clean (111) surface of copper, reaction [C6H6N]* + Ta(NMe2)5 → NMe2* + [C6H6N]Ta(NMe2)4 (Ta(NMe2)5 = pentakis(dimethylamido)tantalum) at a full inhibitor layer of aniline (bound by aniline → C6H6N* + ½ H2; 5.4 per nm²), less one molecule per cell,, cell footprint 1.48 nm², gas pressure set to 10 Pa | transition-state theory on rev-vdW-DF2//r2SCAN+rVV10 (remark: not checked against measurements; a surface atom is drawn up, over an unknown barrier; an inhibitor lifts off the surface, over an unknown barrier; from a constrained structure, not a true saddle; the products lie above the transition state; with estimated vibrations) | log10(r$_{net}$ / s⁻¹) per site at 150 °C, competing reactions neglected: -17.1 | log10(r$_{net}$ / s⁻¹) per site at 250 °C, competing reactions neglected: -13.9 | log10(r$_{net}$ / s⁻¹) per site at 350 °C, competing reactions neglected: -11.8
amorphous SiO2 with 4.1 OH per nm², reaction O-H* + HfCp(NMe2)3 → O-Hf(C5H5)(NMe2)2* + HNMe2 (HfCp(NMe2)3 = (cyclopentadienyl)tris(dimethylamido)hafnium) at a full inhibitor layer of (dimethylamino)dimethyl(octyl)silane (bound by SiMe2(nOct)(NMe2) + H* → SiC10H23* + C2H7N; 2.8 per nm²), 1.45 nm² cell, gas at 10 Pa | transition-state theory on ωB97M-V//r2SCAN+rVV10 (remark: not checked against measurements; from a constrained structure, not a true saddle; one patch of a glass that a learned potential made; the final products' energy is unknown; the slab has a lower form; with estimated vibrations) | log10(r$_{net}$ / s⁻¹) per site at 150 °C, competing reactions neglected: -45.4 | log10(r$_{net}$ / s⁻¹) per site at 250 °C, competing reactions neglected: -37.7 | log10(r$_{net}$ / s⁻¹) per site at 350 °C, competing reactions neglected: -32.4
amorphous HfO$_2$ film surface with an areal OH density of 6.7/nm², reaction [C6H5O3P]H* + Hf(NMe2)4 → [C6H5O3P]Hf(NMe2)3* + HNMe2 (Hf(NMe2)4 = tetrakis(dimethylamido)hafnium) at a full inhibitor layer of phenylphosphonic acid (bound by PhPO3H2 + OH* → PC6H5O3* + H* + H2O; 3.3 per nm²), cell footprint 1.19 nm², gas pressure set to 10 Pa | transition-state theory on rev-vdW-DF2//r2SCAN+rVV10 (remark: not checked against measurements; from a constrained structure, not a true saddle; one patch of a glass that a learned potential made; the separated products may be too high; the top may be a constrained point on the way into the layer; with estimated vibrations) | log10(r$_{net}$ / s⁻¹) per site at 150 °C, competing reactions neglected: -10.9 | log10(r$_{net}$ / s⁻¹) per site at 250 °C, competing reactions neglected: -9.8 | log10(r$_{net}$ / s⁻¹) per site at 350 °C, competing reactions neglected: -9.1
clean (0001) surface of ruthenium, reaction [C4H9S]* + TiBr4 → Br* + [C4H9S]TiBr3 at a full inhibitor layer of butanethiol (bound by BuSH → C4H9S* + ½ H2; 5.7 per nm²), cell footprint 1.57 nm², gas pressure set to 10 Pa | transition-state theory on rev-vdW-DF2//r2SCAN+rVV10 (remark: not checked against measurements; from a constrained structure, not a true saddle; the top may be a constrained point on the way into the layer; with estimated vibrations) | log10(r$_{net}$ / s⁻¹) per site at 250 °C, competing reactions neglected: -26.6 | log10(r$_{net}$ / s⁻¹) per site at 400 °C, competing reactions neglected: -20.7 | log10(r$_{net}$ / s⁻¹) per site at 550 °C, competing reactions neglected: -17.0
amorphous Si$_3$N$_4$ with 4.3×10¹⁴ cm⁻² NH$_2$ and 4.3×10¹⁴ cm⁻² NH, reaction N-H* + Ru(acac)2(CO)2 → N-Ru(acac)(CO)2* + Hacac (Ru(acac)2(CO)2 = bis(acetylacetonato)dicarbonylruthenium), supercell area of 2.33 nm² | optB88-vdW//r2SCAN+rVV10 (remark: r2SCAN+rVV10 missed its lab check on barriers; its edge-sharing tetrahedra may be unusually reactive; one patch of a glass that a learned potential made; the saddle may be that of another motion; the slab has a lower form) | activation energy from the adsorbed state: 1.30 eV | transition-state level, with the zero of energy at the separated reactants: 0.09 eV
clean (100) surface of TiN, reaction Y(MeCp)3 → Y(MeCp)2* + MeCp* (Y(MeCp)3 = tris(methylcyclopentadienyl)yttrium) at a full inhibitor layer of butanethiol (bound by BuSH → C4H9S* + ½ H2; 5.6 per nm²), cell footprint 1.78 nm², gas pressure set to 10 Pa | transition-state theory on r2SCAN+rVV10 (remark: not checked against measurements; a structure isn't fully relaxed; a surface atom is drawn up, over an unknown barrier; from a constrained structure, not a true saddle; its electronic state is in doubt; the final products' energy is unknown; the reference layer relaxed to a lower form; with estimated vibrations) | log10(r$_{net}$ / s⁻¹) per site at 150 °C, competing reactions neglected: -93.1 | log10(r$_{net}$ / s⁻¹) per site at 250 °C, competing reactions neglected: -75.8 | log10(r$_{net}$ / s⁻¹) per site at 350 °C, competing reactions neglected: -64.0
clean (110) surface of tungsten, reaction MoO2Cl2 → MoOCl2* + O* at a full inhibitor layer of ethanol (bound by EtOH → C2H5O* + ½ H2; 6.7 per nm²), less one molecule per cell,, cell footprint 1.48 nm², gas pressure set to 10 Pa | transition-state theory on rev-vdW-DF2//r2SCAN+rVV10 (remark: not checked against measurements; from a constrained structure, not a true saddle; other bonds change too; the adsorbed precursor is ionized, so this holds only at about one per cell; the reference layer relaxed to a lower form; the top may be a constrained point on the way into the layer; the top of the way in, as none of the reaction's own was located; with estimated vibrations) | log10(r$_{net}$ / s⁻¹) per site at 250 °C, competing reactions neglected: 4.1 | log10(r$_{net}$ / s⁻¹) per site at 400 °C, competing reactions neglected: 3.6 | log10(r$_{net}$ / s⁻¹) per site at 550 °C, competing reactions neglected: 2.9